Mg4 Pd5 Sb4 (#160) by DFT (r2SCAN) → colour CIELAB (L*) 52, colour CIELAB (a*) 14, colour CIELAB (b*) -22, colour CIELAB (C*) 26
Ag4 In6 Sr1 (#187) by DFT (r2SCAN) → colour CIELAB (L*) 89, colour CIELAB (a*) 0.00, colour CIELAB (b*) 1, colour CIELAB (C*) 1
Ba1 In1 Rh1 (#62) by DFT (r2SCAN) → colour CIELAB (L*) 80, colour CIELAB (a*) 2, colour CIELAB (b*) 2, colour CIELAB (C*) 3
Pd1 Pt1 Sr2 Zn1 (#44) by DFT (r2SCAN) → colour CIELAB (L*) 73, colour CIELAB (a*) -3, colour CIELAB (b*) 3, colour CIELAB (C*) 4
Ba2Rh2In (C2/c) by DFT (r2SCAN) → colour CIELAB (L*) 76, colour CIELAB (a*) 2, colour CIELAB (b*) 1, colour CIELAB (C*) 2
Cu1 Ir2 Si1 (#225) by DFT (r2SCAN) → colour CIELAB (L*) 76, colour CIELAB (a*) -1, colour CIELAB (b*) 0.00, colour CIELAB (C*) 1
Bi2 Mg6 Rh1 (#189) by DFT (r2SCAN) → colour CIELAB (L*) 76, colour CIELAB (a*) 0.00, colour CIELAB (b*) 5, colour CIELAB (C*) 5
Ge1 La1 Rh2 Si1 (#107) by DFT (r2SCAN) → colour CIELAB (L*) 72, colour CIELAB (a*) 6, colour CIELAB (b*) -1, colour CIELAB (C*) 6
I3 La3 Sb1 (#214) by r2SCAN+rVV10 → colour CIELAB (L*) 47, colour CIELAB (a*) 8, colour CIELAB (b*) 2, colour CIELAB (C*) 8
Ca2AgGe (P4/mmm) by DFT (r2SCAN) → colour CIELAB (L*) 79, colour CIELAB (a*) 1, colour CIELAB (b*) 7, colour CIELAB (C*) 7
B2 C1 Er1 Ni2 (#139) by DFT (r2SCAN) → colour CIELAB (L*) 76, colour CIELAB (a*) 4, colour CIELAB (b*) -1, colour CIELAB (C*) 4
ScZr2Ru3 (P4/mmm) by DFT (r2SCAN) → colour CIELAB (L*) 75, colour CIELAB (a*) 5, colour CIELAB (b*) 2, colour CIELAB (C*) 5